Computed values

Crystal, System, Functional, Remark, Result
reaction Rh(MeCp)(chd)* → Rh(chd)* + (MeCp)* on Rh(111) precovered with 5.7 NH per nm², "1.57 nm² cell, chd: 1,3-cyclohexadiene", harmonic transition-state theory on rev-vdW-DF2, "this method missed its lab check on clean surfaces' barriers; the barrier may be far too high, as the path may not begin at the reactant's lowest pose; DFT didn't follow the whole path; may be too fast, as any rise to the separated fragments isn't counted", "log10 k_f(200 °C) in s⁻¹ -3.9; log10 k_f(300 °C) in s⁻¹ -1.1; log10 k_f(400 °C) in s⁻¹ 0.8; log10(reaction probability per collision from the gas) at 300 °C, site blocking by the layer ignored -11.6"
decomposition of surface-bound CH2CHCHCH2 to surface-bound CH2CHCHCH and hydrogen adatom on Ir(100), -, harmonic transition-state theory on optB88-vdW//rev-vdW-DF2, the same calculation in rev-vdW-DF2 missed its lab check on barriers, "log10 k_f(200 °C) in s⁻¹ 8.8; log10 k_f(300 °C) in s⁻¹ 9.5; log10 k_f(400 °C) in s⁻¹ 10.0; log10 k_b (s⁻¹ per site, unit coverages) at 300 °C 6.9; log10 of the reaction probability per gas-surface collision at 300 °C 0.0"